DFT-HSE06 gives CaMgAgGa (F-43m) a N(E) within ~0.2 eV of E_F of 0.389 states/eV per atom and an average electron speed at the Fermi level of 8.586 10⁵ m/s. DFT-HSE06 predicts that the Fe-Pd compound Fe7Pd (Im-3m) has an E_form of -0.09 eV atom⁻¹. r²SCAN+D4 predicts that Sr6Te2S3Se (C2) (remark: doubtful: it includes the strain energy of another functional's geometry) has an E_form of -2.29 eV atom⁻¹. DFT-r2SCAN predicts that the Mg-Ni compound MgNi (P4/mmm) has a lowest q = 0 optical phonon frequency ν_opt (minus sign if imaginary) of 280.1 cm^-1. DFT-r2SCAN gives Al2B4AsP3Sb2 (Cm) (remark: doubtful) a m_e* of 0.46 m_0. HSEsol predicts that zirconium molybdenum nickel silicide (ZrMoNiSi3) (Amm2) has a V/N of 14.5 A^3/atom. HISS predicts that CdCN2 (I-42d) ((100) plane strained biaxially by +1.5%, remaining dimensions unchanged) has a calculated energy gap of 4.40 eV. HSE06+D3 gives SiGe3Cl8 (Pm) a density of 2.368 g/cc, a mean nearest-neighbour (NN) spacing of 2.113 Å, a cell parameter a of 6.808 Å, a b-axis lattice constant of 4.143 Å, a c lattice constant of 13.17 Å and an interaxial angle β in the conventional cell of 90.78 degrees. DFT-PBEsol gives titanium zinc indium oxide (Ti4ZnInO2) (P-6m2) ((10-10) plane strained biaxially by +2.4%, remaining dimensions unchanged) a N(E) within ~0.2 eV of E_F of 0.685 states/eV per atom, a strain energy of 15.86 meV/atom and a mean in-plane normal stress in the tension-positive convention of 7.429 GPa. DFT-r2SCAN predicts that hafnium tungsten vanadium nitride (HfWVN3) (Imm2) has a N(E) within ~0.2 eV of E_F of 0.435 states/eV per atom. PET-OMAD-S (machine-learned potential) gives Cd2Mg2SeTe3 (P3m1) (+3% shear strain between [1-100] and [11-20]) a strain energy of 0.978 meV/atom and a shear stress of 0.345 GPa. DFT-HSE06 predicts that Gd2La2ON3 (Pm) has a calculated energy gap of 0.00 eV.